DFT results

SiO2 on the polar faces of GaN, N atom (bonded to 1 Si at 1.76 Å and 3 Ga at 1.98 to 2.04 Å; bonded to the added Si; 1.4 Å into the GaN from the interface at the Ga face (0001) of GaN) at a Ga dangling bond (backed by three N) with Si in place of the Ga (charge +1; spin moment 1 μB; 0.9 Å into the GaN from the interface at the Ga face (0001) of GaN) in a stack | PBEsol ΔSCF on HSE06 geometries (remark: atoms' shifts narrowly missed their lab check; one small model of the interface) | initial-state (IS) core-level shift ΔE_IS of N 1s, with the mean binding energy inside the defect-free GaN taken as zero: 0.49 eV | ΔE_B(N 1s), final-state component, referred to the average line inside the GaN in the defect-free structure: 0.09 eV
α-Al2O3(0001) hydroxylated to 15.3 bridging OH/nm², reaction O-H* + P(NMe2)3 → O-P(NMe2)2* + HNMe2 (first ligand exchange), 1.37 nm² supercell | r2SCAN+rVV10 | TS bond length of the new H-N bond: 1.02 Å | TS bond length of the new P-O bond: 1.89 Å | saddle-point distance R(O···H) of the bond broken in the reaction: 2.29 Å | saddle-point distance R(P···N) of the bond broken in the reaction: 2.36 Å